At the r2SCAN+U level, V2Mo3O14 (space group C2) shows a magnetic moment of 0.0 Bohr magnetons per atom.
At the r2SCAN+rVV10 level, Zr2AlSi (space group Amm2) shows a magnetic moment of 0.0 Bohr magnetons per atom.
According to r2SCAN meta-GGA, TiMnFeBe (space group F-43m) has a magnetic moment of 0.8 Bohr magnetons per atom.
According to r2SCAN+rVV10, SbOCl (antimony chloride oxide) (space group P21/c) has a magnetic moment of 0.0 Bohr magnetons per atom.
According to r2SCAN+rVV10, VReS4 (space group Pmma) has a magnetic moment of 0.0 Bohr magnetons per atom.
At the r2SCAN+rVV10 level, tetragonal thallium monoselenide shows a magnetic moment of 0.0 Bohr magnetons per atom.
At the r2SCAN+rVV10 level, Hg2In4O2SeS4Cl2 (space group P1) shows a magnetic moment of 0.0 Bohr magnetons per atom.
According to r2SCAN meta-GGA, ordered Hf0.75Zr0.25N (space group P63/mmc) has a magnetic moment of 0.0 Bohr magnetons per atom.
According to r2SCAN meta-GGA, KBO2 (potassium metaborate) (space group R-3c) has a magnetic moment of 0.0 Bohr magnetons per atom.
At the r2SCAN+rVV10 level, SnBi8Se (space group R-3m) shows a magnetic moment of 0.0 Bohr magnetons per atom.
According to r2SCAN meta-GGA, Y2ON (space group I41/amd) has a magnetic moment of 0.0 Bohr magnetons per atom.
According to r2SCAN meta-GGA, ScTi2W2MoC6 (space group R3m) has a magnetic moment of 0.0 Bohr magnetons per atom.
According to r2SCAN+U, BiCrO3 (space group Pnma) has a magnetic moment of 0.0 Bohr magnetons per atom. Measurements on BiCrO3 (C2/c) find a saturation moment per atom of 0.01 μB (in a saturating field, approximate weak net moment of antiferromagnet, below 120 K).
According to r2SCAN meta-GGA, Sm5Ir3 (space group P4/ncc) (remark: 4f moments left out) has a magnetic moment of 0.0 Bohr magnetons per atom.
According to GGA-PBEsol, FeIrSb5Te (space group C2/m) has a magnetic moment of 0.0 Bohr magnetons per atom.
According to r2SCAN+U, CoMoO3(SeO3)·H2O (space group P-1) has a magnetic moment of 0.0 Bohr magnetons per atom.
According to r2SCAN meta-GGA, HgGe5Si2SbAs (space group Imm2) has a magnetic moment of 0.0 Bohr magnetons per atom.
According to r2SCAN meta-GGA, Cs6Ti2O7 (space group P21/c) has a magnetic moment of 0.0 Bohr magnetons per atom.
According to r2SCAN+rVV10, In3TaSe4 (space group I-43m) has a magnetic moment of 0.0 Bohr magnetons per atom.
According to r2SCAN meta-GGA, Gd3Au5O12 (space group C2/c) (remark: the magnetic order is undecided) has a magnetic moment of 0.0 Bohr magnetons per atom.
At the r2SCANh level, cubic lead hafnium oxide shows a magnetic moment of 0.0 Bohr magnetons per atom.
According to r2SCAN meta-GGA, Pd4Au5 (space group C2/m) has a magnetic moment of 0.0 Bohr magnetons per atom.
According to r2SCAN+rVV10, ordered Ga0.2Al0.8P (space group Cmc21) has a magnetic moment of 0.0 Bohr magnetons per atom.
According to r2SCAN meta-GGA, Fe8OsAl6Si9 (space group P-1) has a magnetic moment of 0.0 Bohr magnetons per atom.
At the r2SCAN meta-GGA level, NbOF3 (niobium oxide trifluoride) (space group P212121) shows a magnetic moment of 0.0 Bohr magnetons per atom.
At the r2SCAN+U level, K2FeAlO4 (space group I-4) shows a magnetic moment of 0.0 Bohr magnetons per atom.
According to r2SCAN meta-GGA, LiAgIn2Te4 (space group P2221) has a magnetic moment of 0.0 Bohr magnetons per atom.
At the r2SCAN meta-GGA level, Mg2CdV2O8 (space group P21/c) shows a magnetic moment of 0.0 Bohr magnetons per atom.
At the r2SCAN+rVV10 level, Ti2Co2SnTe (space group P-4m2) shows a magnetic moment of 0.0 Bohr magnetons per atom.
At the r2SCAN+rVV10 level, NOF3 (trifluoroamine oxide) (space group Cc) shows a magnetic moment of 0.0 Bohr magnetons per atom.
At the r2SCAN meta-GGA level, YIr (space group Cmcm) shows a magnetic moment of 0.0 Bohr magnetons per atom.
At the r2SCAN meta-GGA level, PuNbO5 (space group C2/m) shows a magnetic moment of 0.0 Bohr magnetons per atom.